| Formula | Symmetry | Theory | Theoretical bandgap energy [eV] |
|---|---|---|---|
| ordered GeHf$_{0.5}$Zr$_{0.5}$O$_{3}$ | P4mm | HSE06@PBE | 2.5 |